DFT results

r2SCAN+SOC gives substitutional La on the Sr site in SrIrZn2 (R3m) (1 of 8 replaced) (remark: doubtful) a density of states N(E) averaged over approximately EF ± 0.4 eV of 0.468 states/eV per atom.
optB88-vdW predicts that 4H-NbSe2 (P-6m2) has a density of states N(E) averaged over approximately EF ± 0.4 eV of 0.757 states/eV per atom.